Calculated properties

With optB86b-vdW, we obtain for ordered BaTe0.75S0.25 (space group Pm-3m, No. 221) an average volume per atom of 40.3 Å3/atom.
Calculations on SrRuIrSe6 (space group P312, No. 149) with SevenNet-l3i5 (machine-learned potential) yield an average volume per atom of 24.3 Å3/atom.